Computed values

- amorphous InGaZnO4, O atom (bonded to 1 In, 1 Ga and 1 Zn; 3.41 Å from the defect) at interstitial H (charge -1; as a hydroxyl; nearest metals Zn at 2.4 Å, Ga at 2.4 Å, Zn at 2.7 Å, In at 3.1 Å and In at 3.3 Å): HSE06 on r²SCAN geometries (remark: such values missed their lab check; a learned potential made the glass; metals trap two of the electrons, and in HSE06 such forms are almost never as stable as charge +1; includes a lasting rearrangement of the glass) quadrupole coupling C_Q of ¹⁷O 4.08 MHz
- the gas-phase dissociation W(OH)4 → W(OH)3 + OH: B2GP-PLYP-D3(BJ)//ωB97X-D3(BJ) (remark: not checked against measurements; a ground state's spin is unsure) bond dissociation energy at 0 K 4.50 eV
- NiCl₂ (10-14) surface, reaction Ni* + Cl* + Htfac(g) → Ni(tfac)* + HCl(g) (tfac = trifluoroacetylacetonate) at a top Ni atom (originally bonded to 5 Cl), surface unit cell of 1.44 nm²: r²SCAN+rVV10 (remark: not checked against measurements) reaction energy of the ligand's uptake 0.19 eV
- C2* → 2 C* on the Si-terminated NbSi₂(10-12) surface: harmonic transition-state theory on rev-vdW-DF2 (remark: this method missed its lab check on barriers; the saddle has no imaginary mode on a rigid slab) log10 of the forward rate constant in s⁻¹ (200 °C) -2.0, log10 of the forward rate constant in s⁻¹ (300 °C) 0.6, log10 of the forward rate constant in s⁻¹ (400 °C) 2.4, log10 of the backward rate constant in s⁻¹ (300 °C, per site at unit coverages) 2.9
- the I2 stacking fault on (0001) in a random wurtzite Ga0.25Al0.75N alloy, without segregation: r²SCAN (remark: this method missed its lab check) fault energy 141 mJ/m²
- +2 charge state of a peroxide created by self-trapping of holes in a-In-Ga-O (In-to-Ga ratio of 1 to 5), on atoms within a few Å of an O site at the top of the valence band, originally bonded to Ga at 1.77 Å, Ga at 1.79 Å: r²SCAN (remark: a learned potential made the glass; not checked against measurements, and a related check on crystals missed; one site in one model) transition level below conduction band (+2/0) 1.98 eV, transition level above valence band (+2/0) 0.03 eV
- aluminum in place of an tungsten atom in amorphous Ru₄₆W₂₈N₂₆, mean value over the sites sampled: PBEsol on r²SCAN geometries (remark: not checked against measurements; a learned potential made the glass; some hops end in hardly any well; only 1 site gave a value; sites were chosen for an easy hop of the host's atom) barrier to hop into a neighbouring W vacancy 0.34 eV, activation energy of the vacancy hop relative to W's own (barrier difference less binding) -1.02 eV
- Au substituting for W in free-standing monolayer 2H-WS₂: r²SCAN+rVV10 + SOC (remark: such values missed their lab check) transition level above valence band (-1/-2) 2.30 eV, transition level below conduction band (-1/-2) -0.59 eV, transition level relative to the vacuum level (-1/-2) -3.42 eV
- bare (100)-oriented TiN surface, ordered monolayer of the phosphonic acid C12H27O3P (R-PO(OH)2 → RPO3* + H2, R = dodecyl): rev-vdW-DF2 (remark: not checked against measurements; a small difference, which magnifies errors) reaction energy per added molecule (on going from 3.20 to 3.74 per nm², negative if favourable) -1.8 eV, reaction energy per added molecule (on going from 3.74 to 4.48 per nm², negative if favourable) -2.6 eV
- breaking of the silicon-silicon bond in SiF₃-Si(SiH₃)₃ (a molecular model of silicon) by liquid water, extra explicit H2O: 3, medium: pure water, mechanism: associative: B3LYP-D4/C-PCM (remark: this method missed its lab check) Gibbs energy rise at 25 °C (between the two points that set ωB97M-V's barrier) 92.7 kJ/mol
- third transition state in the aqueous cleavage of the Ge-H bond of GeH(GeH3)(OH)-H (a cluster model of germanium) by OH⁻, 3 further explicit waters, etchant at 1 mol/L, associative path; at this point: H transfer: ωB97M-V/SMD//B3LYP-D4 intrinsic atomic orbital charge on the central Ge 1.03 e, intrinsic atomic orbital charge on the leaving H -0.42 e
- aqueous species Ce(H₂O)₈³⁺, square antiprismatic, doublet: ωB97M-V/SMD//B3LYP-D4 with no outer waters lowest Wiberg bond order from Ce to water 0.30, highest Wiberg bond order from Ce to water 0.32
- Si_Al in an amorphous-Al₂O₃ stack with TiN(001) electrodes on both sides, 3.0 Å from the electrode's outermost atomic layer at interface 1, bonded to 4 O, 8.6×10¹³ cm⁻²: LAK (remark: one site in one model; includes a wider rearrangement of the stack; not checked against measurements) formation energy at the electrode's Fermi level (against Si and fcc Al) 2.48 eV
- zinc-blende GaAs [F-43m], C on Ga's site, neutral, 1 unpaired electron, 1e20 defects/cm³: HSE06 (partly with r²SCAN force constants) + T-matrix and Boltzmann transport (remark: the same calculation in r2SCAN missed its lab check; leaves out scattering by the defect's spin or reorientation; the change in the bonds probably reaches beyond the atoms calculated; from a small supercell, whose images affect the defect strongly) mean phonon-defect scattering rate from the force-constant change alone (0.5 THz) 0.041 ns⁻¹, mean phonon-defect scattering rate from the force-constant change alone (1 THz) 0.81 ns⁻¹, mean phonon-defect scattering rate from the force-constant change alone (1.5 THz) 6.6 ns⁻¹, mean phonon-defect scattering rate from the force-constant change alone (2 THz) 30 ns⁻¹, mean phonon-defect scattering rate from the force-constant change alone (3 THz) 40 ns⁻¹, mean phonon-defect scattering rate from the force-constant change alone (4 THz) 19 ns⁻¹
- Mo(CH3C(CH2)(CH3)N)((CH3)3CN) adsorbed on Si-terminated tetragonal MoSi2(112): rev-vdW-DF2 (remark: this method missed its lab check) formation energy (against Mo(s), CH4(g), NH3(g) and H2(g)) 4.01 eV
- Ru self-diffusion along the Σ13 (31-40)[0001] symmetric tilt grain boundary in hcp Ru: r²SCAN (remark: this method missed its lab check) formation energy of the Ru vacancy 1.42 eV, formation energy of the Ru self-interstitial 2.00 eV
- Gd,Ge-codoped t-ZrO₂ (P42/nmc) with 12.5% Gd and 6.25% Ge on the cation sublattice and 3.12% of O sites vacant for charge compensation, fully relaxed, single Zr₂₆Gd₄Ge₂O₆₂ SQS: r²SCAN+rVV10 (remark: not checked against measurements) shortest edge of the pseudocubic cell 5.110 Å, middle edge of the pseudocubic cell 5.154 Å, longest edge of the pseudocubic cell 5.168 Å
- gas-phase dissociation TiCpMe2⁺ → TiCpMe + CH3⁺: ωB97M-V//ωB97X-D3(BJ) (remark: not checked against measurements) dissociation energy at 0 K 5.45 eV
- dried a-SiO₂ with strained, exposed Si sites and 1.4 free OH/nm², reaction O-H* + RuO4 → O-RuO3(OH)*, 1.45 nm² surface unit cell: optB88-vdW//r²SCAN+rVV10 (remark: not checked against measurements; one patch of a glass that a learned potential made; the slab has a lower form) reaction energy (from the separated reactants to the adsorbed products) 0.36 eV
- non-crystalline Si₃N₄ with 4.3 surface NH₂ and 4.3 surface NH per square nanometer, FC6H4NH2 adsorbed, 1.16 nm² surface unit cell: r²SCAN+rVV10 (remark: one patch of a glass that a learned potential made; the reference surface relaxed to a lower form; the slab has a lower form) shortest distance from the molecule's H to the surface's N 2.08 Å, net Bader charge of the adsorbed molecule -0.03 e
- bcc tungsten (110) junction with an approximately 10 Å thick melt-quenched TaN film at the interface, min. energy over 3 small samples, stack read from bottom to top, orientation relationship: close-packed rows parallel: r²SCAN (remark: a learned potential made the glass) mean Bader charge of the interlayer's N atoms -1.69 e, mean Bader charge of the interlayer's Ta atoms 1.56 e
- baddeleyite-type hafnia, ruthenium atom occupying a hafnium lattice site, charge +2, spin 1, about C1 symmetry, nucleus: Ru with 7 O at 1.85 to 2.13 Å, part of the defect and with the most spin: HSE net spin on the atom (in its Voronoi cell) 1.381 electrons, net s spin on the atom (in its PAW sphere) 0.006 electrons, net p spin on the atom (in its PAW sphere) 0.010 electrons, net d spin on the atom (in its PAW sphere) 1.346 electrons
- polar orthorhombic (Pca21) HfO₂ with Nd on 6.25% of the cation sites and compensating vacancies on 1.56% of the O sites, fully relaxed, single Hf₃₀Nd₂O₆₃ SQS: HSE (remark: not checked against measurements) Hill bulk modulus 204 GPa, Hill shear modulus 105 GPa
- interstitial oxygen in amorphous indium zinc oxide (In:Zn = 5:1): DD-PBE0 (remark: a learned potential made the glass; not checked against measurements, and a related check on crystals missed) standard deviation over sites of the transition level (0/-2) 0.16 eV, standard deviation over sites of the transition level above valence band (0/-2) 0.21 eV
- tantalum trialuminide (Al₃Ta) [I4/mmm, no. 139], D0_22 structure: r²SCAN + defect scattering theory (remark: not checked against measurements; only the initial slope, as a whole at.% may add far less; spin-orbit coupling would change it) residual resistivity per at.% of excess Al (dilute limit, with Ta vacancy as the compensating defect) 111 μΩ cm
- one calcium atom on an unsupported, defect-free monolayer of 1H-TaS₂, at the top of the penetration barrier: rev-vdW-DF2 distance from the sheet's mid-plane 0.40 Å, Bader charge of Ca 1.33 e, Hirshfeld moment of Ca 0.00 μB, net spin moment 0 μB, shortest Ca-S distance 2.55 Å, shortest Ca-Ta distance 3.14 Å
- gaseous iPr-amd⁺, singlet, rearranged, cation of: the neutral radical of the N,N'-diisopropylacetamidinato ligand: ωB97X-D3(BJ) zero-point energy 6.687 eV
- amorphous TiO₂ with 4.1×10¹⁴ OH/cm², HfCl4 adsorbed on a full inhibitor layer of acetylacetone (enol) (bound by Hacac + OH* → C5H7O2* + H2O; 2.0 per nm²), 1.46 nm² slab cell, gas phase at 10 Pa: transition-state theory on ωB97M-V//r²SCAN+rVV10 (remark: not checked against measurements; one patch of a glass that a learned potential made; with estimated vibrations) log10 of the equilibrium fractional coverage by the intact molecule, ignoring reactions (250 °C) 0.0
- CuAu₃ [Pm-3m, no. 221]: r²SCAN (remark: not checked against measurements) product ρλ of resistivity and mean free path (constant mean free path) 10.3 ×10⁻¹⁶ Ω m²
- clean (110)-oriented NiAl surface, reaction RuCp2 → C10H9Ru* + H* (by C-H scission; RuCp2 = bis(cyclopentadienyl)ruthenium), 0.92 nm² surface unit cell: r²SCAN+rVV10 C-H distance at the transition state (a bond that the reaction breaks) 1.72 Å, lower bound on the transition state's imaginary frequency 637 cm-1, zero-point correction to the transition-state energy (relative to the separated reactants) -0.19 eV
- amorphous Ta₂O₅ with 4.7×10¹⁴ OH/cm², reaction O-H* + HfCp(OMe)3 → O-Hf(C5H5)(OMe)2* + MeOH (HfCp(OMe)3 = (cyclopentadienyl)trimethoxohafnium), 1.27 nm² slab cell, gas phase at 10 Pa: transition-state theory on optB88-vdW//r²SCAN+rVV10 (remark: r2SCAN+rVV10 missed its lab check on sticking probabilities; includes a rearrangement of the surface; one patch of a glass that a learned potential made; the slab has a lower form; with estimated vibrations) Arrhenius activation energy of the reaction from the adsorbed state (250 °C) 0.39 eV, log10 of the rate constant of the reaction from the adsorbed state in s⁻¹ (250 °C) 10.4
- wurtzite-structure AlN with an overall cation-site B fraction of 25% and the dopants placed only in every other basal plane, Al₃₆B₁₂N₄₈ cell relaxed to zero stress, spatially uniform P reversal passing through the layered hexagonal configuration: GGA-PBEsol (remark: not checked against measurements) switching barrier 327.0 meV per formula unit, energy of the reversed state relative to the start, with the dopants left in place 0.0 meV per formula unit